Computed values

| formula | symmetry | case | theory | remark | result |
|---|---|---|---|---|---|
| 4H-silicon carbide | P6_3mc | Si-site Gd, 4H structure, k site of the Si sublattice, defect charge -1, 1e20 defects per cm³, phonon-carrier scattering excluded, isotropic average | PBEsol (partly with r2SCAN force constants) + T-matrix and Boltzmann transport | the same calculation in r2SCAN missed its lab check on dopants that give free carriers; the defect's scattering is probably a little low; from a small supercell, whose images affect the defect strongly | phonon thermal conductivity at 300 K with mean free paths limited to 20 nm by boundary scattering 24.8 W/(m·K); phonon thermal conductivity at 300 K with mean free paths limited to 100 nm by boundary scattering 52.0 W/(m·K); phonon thermal conductivity at 300 K with mean free paths limited to 1000 nm by boundary scattering 78.5 W/(m·K) |
| monoclinic gallium(III) oxide | - | Ga-site Mg, q = -1 defects on Ga(oct) sites at 1E20/cm³, excl. free-carrier scattering, directional avg. | r2SCAN + T-matrix and Boltzmann transport | this method missed its lab check on dopants that give free carriers | lattice thermal conductivity at 300 K with defect scattering from the mass difference only 18.1 W/(m·K) |
| alpha-aluminum oxide | - | Al-site Pt, direction-averaged, q = +1, n_def = 1e20 cm⁻³, carrier-phonon scattering not included | PBEsol (partly with r2SCAN force constants) + T-matrix and Boltzmann transport | the same calculation in r2SCAN missed its lab check on dopants that give free carriers; the defect's scattering is probably a little low | phonon thermal conductivity at 300 K with mean free paths limited to 20 nm by boundary scattering 10.2 W/(m·K); phonon thermal conductivity at 300 K with mean free paths limited to 100 nm by boundary scattering 14.8 W/(m·K); phonon thermal conductivity at 300 K with mean free paths limited to 1000 nm by boundary scattering 20.1 W/(m·K) |
| 2H-aluminum nitride | - | Al-site As, direction-averaged value for charge-neutral defects | HSE06 (partly with r2SCAN force constants) + T-matrix and Boltzmann transport | the same calculation in r2SCAN missed its lab check | lattice thermal conductivity at 300 K for a defect concentration of 1 × 10¹⁷ cm⁻³ 338 W/(m·K); 300 K lattice thermal conductivity at a defect density of 1E18 cm-3 322 W/(m·K); k_L (300 K, defect conc. 1e19 cm⁻³) 252 W/(m·K); κ_latt(300 K) at a defect concentration of 1×10²⁰ cm⁻³ 118 W/(m·K); lattice thermal conductivity at 300 K for a defect concentration of 1 × 10²¹ cm⁻³ 36.7 W/(m·K) |
| indium gallium zinc oxide (ZnInGaO4) | R3m | Ga-site Sn, ordered host, defect charge +1, carrier scattering of phonons omitted, direction-averaged | r2SCAN + T-matrix and Boltzmann transport | this method missed its lab check on dopants that give free carriers; the defect's scattering is probably a little low; the real, disordered material conducts heat much less well | lattice thermal conductivity at 300 K for a defect concentration of 1 × 10¹⁷ cm⁻³ 24.8 W/(m·K); 300 K lattice thermal conductivity at a defect density of 1E18 cm-3 24.7 W/(m·K); k_L (300 K, defect conc. 1e19 cm⁻³) 24.6 W/(m·K); κ_latt(300 K) at a defect concentration of 1×10²⁰ cm⁻³ 23.1 W/(m·K); lattice thermal conductivity at 300 K for a defect concentration of 1 × 10²¹ cm⁻³ 17.1 W/(m·K) |
| zinc-blende aluminum antimonide | - | Al-site Be, 1×10²⁰ cm⁻³ of defects in the -1 charge state, neglecting phonon-carrier scattering | HSE06 (partly with r2SCAN force constants) + T-matrix and Boltzmann transport | the same calculation in r2SCAN missed its lab check on dopants that give free carriers; the defect's scattering is probably a little low | κ_L (300 K, defect IFC perturbation only) 54.9 W/(m·K) |
| β-silicon nitride | - | Si-site Y, direction-averaged, q = -1, n_def = 1e20 cm⁻³, carrier-phonon scattering not included | HSE06 (partly with r2SCAN force constants) + T-matrix and Boltzmann transport | the same calculation in r2SCAN missed its lab check on dopants that give free carriers; the defect's scattering is probably a little low; this method makes the pure crystal's conductivity far too high | κ_L (300 K, defect IFC perturbation only) 68.9 W/(m·K) |
| diamond-cubic Ge | Fd-3m | interstitial Zn, neutral, 1e20 defects/cm³ | r2SCAN + T-matrix and Boltzmann transport | this method missed its lab check; sensitive to a small gap between the defect's levels | lattice thermal conductivity κ_L at 300 K with the defect modeled as a massless force-constant perturbation 40.5 W/(m·K) |
| hexagonal gallium nitride | - | Ga-site La, charge q = 0, n_def = 1×10²⁰ cm⁻³ | PBEsol (partly with r2SCAN force constants) + T-matrix and Boltzmann transport | the same calculation in r2SCAN missed its lab check; from a small supercell, whose images affect the defect strongly | κ_lat perpendicular to c at 300 K 88.3 W/(m·K); κ_L ∥ c at 300 K 85.7 W/(m·K) |
| wurtzite indium nitride | - | In-site P, 1×10²⁰ cm⁻³ of defects in the +2 charge state, neglecting phonon-carrier scattering | r2SCAN + T-matrix and Boltzmann transport | this method missed its lab check on dopants that give free carriers; the defect's scattering is probably a little low | κ_lat perpendicular to c at 300 K 53.9 W/(m·K); κ_L ∥ c at 300 K 57.4 W/(m·K) |
| cubic BAs | F-43m | vacancy on B's site, charge -3, no free-carrier scattering, 1e20 defects/cm³ | PBEsol (partly with r2SCAN force constants) + T-matrix and Boltzmann transport | the same calculation in r2SCAN missed its lab check on dopants that give free carriers; from a small supercell, whose images affect the defect strongly; a lower structure may have been missed; this charge state may not be the stable one | phonon thermal conductivity at 300 K with mean free paths limited to 20 nm by boundary scattering 15.6 W/(m·K); phonon thermal conductivity at 300 K with mean free paths limited to 100 nm by boundary scattering 34.0 W/(m·K); phonon thermal conductivity at 300 K with mean free paths limited to 1000 nm by boundary scattering 57.7 W/(m·K) |
| zinc-blende gallium phosphide | F-43m | P-site C, 1×10²⁰ cm⁻³ of defects in the -1 charge state, neglecting phonon-carrier scattering | PBEsol (partly with r2SCAN force constants) + T-matrix and Boltzmann transport | the same calculation in r2SCAN missed its lab check on dopants that give free carriers | lattice thermal conductivity at 300 K with defect scattering from the mass difference only 90.3 W/(m·K) |
| rutile tin dioxide | P4_2/mnm | Sn-site Na, 1×10²⁰ cm⁻³ of defects in the -3 charge state, neglecting phonon-carrier scattering | PBEsol (partly with r2SCAN force constants) + T-matrix and Boltzmann transport | the same calculation in r2SCAN missed its lab check on dopants that give free carriers; the defect's scattering is probably a little low; the change in the bonds probably reaches beyond the atoms calculated | κ_lat perpendicular to c at 300 K 24.1 W/(m·K); κ_L ∥ c at 300 K 32.5 W/(m·K) |
| zinc-blende indium phosphide | - | In-site Nb, 1×10²⁰ cm⁻³ of defects in the +2 charge state, neglecting phonon-carrier scattering | PBEsol (partly with r2SCAN force constants) + T-matrix and Boltzmann transport | the same calculation in r2SCAN missed its lab check on dopants that give free carriers; the defect's scattering is probably a little low; from a small supercell, whose images affect the defect strongly | phonon thermal conductivity at 300 K with mean free paths limited to 20 nm by boundary scattering 3.20 W/(m·K); phonon thermal conductivity at 300 K with mean free paths limited to 100 nm by boundary scattering 6.41 W/(m·K); phonon thermal conductivity at 300 K with mean free paths limited to 1000 nm by boundary scattering 11.9 W/(m·K) |
| diamond (carbon) | - | substitutional Pd atom, charge state +1, 1 unpaired electron, free-carrier scattering neglected, defect concentration 1 × 10²⁰ cm⁻³ | PBEsol (partly with r2SCAN force constants) + T-matrix and Boltzmann transport | the same calculation in r2SCAN missed its lab check on dopants that give free carriers; leaves out scattering by the defect's spin or reorientation; rough, as its spin state depends on the k-points | lattice thermal conductivity at 300 K with defect scattering from the mass difference only 541 W/(m·K); κ_L (300 K, defect IFC perturbation only) 447 W/(m·K) |
| bixbyite indium(III) oxide | Ia-3 | In-site P, In site with C2 symmetry, charge state +2, free-carrier scattering neglected | r2SCAN + T-matrix and Boltzmann transport | this method missed its lab check on dopants that give free carriers; the defect's scattering is probably a little low; rough, as it's largely extrapolated to long waves | lattice thermal conductivity at 300 K for a defect concentration of 1 × 10²¹ cm⁻³ 3.84 W/(m·K) |
| wurtzite BeO | P63mc | S on O's site, neutral, 1e20 defects/cm³, averaged over directions | HSE06 (partly with r2SCAN force constants) + T-matrix and Boltzmann transport | the same calculation in r2SCAN missed its lab check | phonon thermal conductivity at 300 K with mean free paths limited to 20 nm by boundary scattering 46.9 W/(m·K); phonon thermal conductivity at 300 K with mean free paths limited to 100 nm by boundary scattering 107 W/(m·K); phonon thermal conductivity at 300 K with mean free paths limited to 1000 nm by boundary scattering 178 W/(m·K) |
| monoclinic hafnia | P2_1/c | O-site F, three-coordinate oxygen site, charge state -1, defect density 1 × 10^20 cm^-3, without electron-phonon scattering, unit cell with a < b < c | PBEsol (partly with r2SCAN force constants) + T-matrix and Boltzmann transport | the same calculation in r2SCAN missed its lab check on dopants that give free carriers; the defect's scattering is probably a little low; the change in the bonds probably reaches beyond the atoms calculated; the host's anharmonic force constants fit less well than usual; sensitive to a small gap between the defect's levels | κ_L along a at 300 K 11.0 W/(m·K); phonon thermal conductivity in the b direction at 300 K 12.7 W/(m·K); κ_ph (⊥ ab, T = 300 K) 9.65 W/(m·K) |
| MgO | Fm-3m | C on O's site, charge +4, C relaxed off the site, like an interstitial beside a vacancy, no free-carrier scattering, 1e20 defects/cm³ | PBEsol (partly with r2SCAN force constants) + T-matrix and Boltzmann transport | the same calculation in r2SCAN missed its lab check on dopants that give free carriers; the defect's scattering is probably a little low | κ_L (300 K, defect IFC perturbation only) 31.7 W/(m·K) |
| zinc-blende aluminum arsenide | - | Al vacancy, 1×10²⁰ cm⁻³ of defects in the -3 charge state, neglecting phonon-carrier scattering | PBEsol (partly with r2SCAN force constants) + T-matrix and Boltzmann transport | the same calculation in r2SCAN missed its lab check on dopants that give free carriers; the defect's scattering is probably a little low; the change in the bonds probably reaches beyond the atoms calculated; a lower structure may have been missed; this charge state may not be the stable one | phonon thermal conductivity at 300 K with mean free paths limited to 20 nm by boundary scattering 5.29 W/(m·K); phonon thermal conductivity at 300 K with mean free paths limited to 100 nm by boundary scattering 9.36 W/(m·K); phonon thermal conductivity at 300 K with mean free paths limited to 1000 nm by boundary scattering 15.4 W/(m·K) |
| zinc-blende GeSi | F-43m | Zr on Ge's site, ordered model, neutral, Zr relaxed off the site | HSE06 (partly with r2SCAN force constants) + T-matrix and Boltzmann transport | the same calculation in r2SCAN missed its lab check; from a small supercell, whose images affect the defect strongly; the real, disordered material conducts heat much less well | lattice thermal conductivity at 300 K for a defect concentration of 1 × 10¹⁷ cm⁻³ 132 W/(m·K); 300 K lattice thermal conductivity at a defect density of 1E18 cm-3 126 W/(m·K); k_L (300 K, defect conc. 1e19 cm⁻³) 95.4 W/(m·K); κ_latt(300 K) at a defect concentration of 1×10²⁰ cm⁻³ 43.3 W/(m·K); lattice thermal conductivity at 300 K for a defect concentration of 1 × 10²¹ cm⁻³ 14.6 W/(m·K) |
| zinc-blende gallium antimonide | - | Ga-site Zn, charge state -1, free-carrier scattering neglected | PBEsol (partly with r2SCAN force constants) + T-matrix and Boltzmann transport | the same calculation in r2SCAN missed its lab check on dopants that give free carriers; the defect's scattering is probably a little low; the host's gap nearly or wholly closes in this functional | lattice thermal conductivity at 300 K for a defect concentration of 1 × 10¹⁷ cm⁻³ 29.9 W/(m·K); 300 K lattice thermal conductivity at a defect density of 1E18 cm-3 29.9 W/(m·K); k_L (300 K, defect conc. 1e19 cm⁻³) 29.6 W/(m·K); κ_latt(300 K) at a defect concentration of 1×10²⁰ cm⁻³ 27.3 W/(m·K); lattice thermal conductivity at 300 K for a defect concentration of 1 × 10²¹ cm⁻³ 18.3 W/(m·K) |
| zinc-blende aluminum phosphide | F-43m | Al-site Zr, 1×10²⁰ cm⁻³ of defects in the +1 charge state, neglecting phonon-carrier scattering | HSE06 (partly with r2SCAN force constants) + T-matrix and Boltzmann transport | the same calculation in r2SCAN missed its lab check on dopants that give free carriers; the defect's scattering is probably a little low; from a small supercell, whose images affect the defect strongly | κ_L (300 K, defect IFC perturbation only) 58.1 W/(m·K) |
| zinc-blende boron nitride | - | B-site Zn, 1×10²⁰ cm⁻³ of defects in the -1 charge state, neglecting phonon-carrier scattering | HSE06 (partly with r2SCAN force constants) + T-matrix and Boltzmann transport | the same calculation in r2SCAN missed its lab check on dopants that give free carriers | lattice thermal conductivity at 300 K with defect scattering from the mass difference only 389 W/(m·K) |
| zinc-blende gallium arsenide | - | Si interstitial defect, 1×10²⁰ cm⁻³ of defects in the +2 charge state, neglecting phonon-carrier scattering | PBEsol (partly with r2SCAN force constants) + T-matrix and Boltzmann transport | the same calculation in r2SCAN missed its lab check on dopants that give free carriers; the defect's scattering is probably a little low; from a small supercell, whose images affect the defect strongly | phonon thermal conductivity at 300 K with mean free paths limited to 20 nm by boundary scattering 4.49 W/(m·K); phonon thermal conductivity at 300 K with mean free paths limited to 100 nm by boundary scattering 8.57 W/(m·K); phonon thermal conductivity at 300 K with mean free paths limited to 1000 nm by boundary scattering 16.0 W/(m·K) |
| wurtzite zinc oxide | - | Zn-site Ca, charge state 0, defect concentration 1×10²⁰ cm⁻³, orientational average | HSE06 (partly with r2SCAN force constants) + T-matrix and Boltzmann transport | the same calculation in r2SCAN missed its lab check | lattice thermal conductivity at 300 K with defect scattering from the mass difference only 52.0 W/(m·K); κ_L (300 K, defect IFC perturbation only) 42.4 W/(m·K) |